When Cl solute at the Σ9(221)[11̄0] STGB in fcc Cu (solute coverage of one atom per 0.77 nm²) is calculated with DFT (r2SCAN) (remark: not checked against measurements), the free-surface segregation energy from a substitutional site in bulk Cu (negative if bound) (solute left where the cleavage finds it) is -3.66 eV.